First-principles data

* Cl-doped Σ5 (310)[001] symmetric tilt grain boundary of bcc Mo, 0.78 nm² per solute atom: DFT (r2SCAN) (remark: not checked against measurements) E<sub>seg</sub>^FS (substitutional site in bulk Mo → as-cleaved surface site, negative = bound) -6.31 eV